Calculated properties

1. GaAl3N4 (P-43m): SevenNet-0 (machine-learned potential) volume 11 Å³ per atom
2. PbSe$_4$Zn$_2$ (No. 82): PBEsol volume 25 Å³ per atom
3. As$_2$Ba$_2$Hg (No. 36): PET-OMat-S (machine-learned potential) volume 34 Å³ per atom
4. BeZnSe2 (P1): PBEsol (remark: doubtful: it relaxed to a cell whose proportions differ from the given one's by over 8%) volume 20 Å³ per atom
5. AuCuIn$_2$Si$_4$ (No. 156): PBEsol volume 19 Å³ per atom
6. Al$_4$CaMg (No. 216): PBEsol volume 20 Å³ per atom
7. MoW$_6$ (No. 12), 6 GPa: PBEsol volume 15 Å³ per atom
8. AsAu$_8$Ba$_2$Bi$_3$ (No. 6): PBEsol volume 24 Å³ per atom
9. AlCuHg$_2$Se$_4$ (No. 8): PET-MAD-S 1.6 (machine-learned potential) volume 25 Å³ per atom
10. CaO$_5$SrW (No. 1): PET-OMat-S (machine-learned potential) volume 16 Å³ per atom
11. AuCuPd$_4$Sn$_2$ (No. 47), biaxially strained by -1.5% in the (001) plane: PBEsol volume 16 Å³ per atom
12. HgZn6S7 (R3m): r2SCAN volume 20 Å³ per atom
13. Sc2SiS (R-3m): SCAN+rVV10 volume 19 Å³ per atom
14. γ′-MoU$_2$: optPBE-vdW volume 19 Å³ per atom
15. Li$_{14}$N$_6$O$_3$P$_2$ (No. 147): r2SCAN volume 9 Å³ per atom
16. Al$_5$Ru$_6$Si (No. 65): PBEsol volume 13 Å³ per atom